formula & symmetry & case & theory & remark & result \\
\hline
SiCl$_{3}$I* on Si/Ti-terminated Ti$_{5}$Si$_{3}$(0001) & - & - & rev-vdW-DF2 & the program warned about an electronic state & zero-point energy change on adsorption -0.01 eV; net Bader charge on the adsorbate -1.21 e; work function change on adsorption (one adsorbate per 1.44 nm²) 0.38 eV; highest harmonic wavenumber of the adsorbate 481 cm-1 \\
oxygen vacancy (V_O) close to the interface between amorphous ZrO$_{2}$ and amorphous SiO$_{2}$ & - & a-SiO$_{2}$ side, 0.3 Å from interface 2, local coordination 1 Si + 2 Zr, Fermi level at the valence band maximum of a-ZrO$_{2}$, O$_{2}$ molecule reference & HISS & one site in one model; includes a wider rearrangement of the stack; not checked against measurements & formation energy (charge +2) -3.50 eV \\
ScCp3 adsorbed on Al/Sc-terminated Al3Sc(111) precovered with 15.3 Al per nm² & - & supercell area of 2.03 nm² & RPBE//rev-vdW-DF2 & the same calculation in rev-vdW-DF2 missed its lab check on clean surfaces; the surface itself rearranges & adsorption energy (negative if bound) 0.09 eV; change in adsorption energy from the clean surface (positive if weaker) 0.31 eV \\
IGZO & P2/m & Al–vacancy defect pair (AlGa–VGa), ordered cations, spin moment of 1 μB in the -2 charge state and 0 μB in the -3 charge state, with the -3 state in a metastable geometry & DD-r²SCAN & - & mass-weighted displacement ΔQ between the charge states (-2/-3) 4.76 amu^½ Å; largest displacement of an atom between the charge states (-2/-3) 0.35 Å \\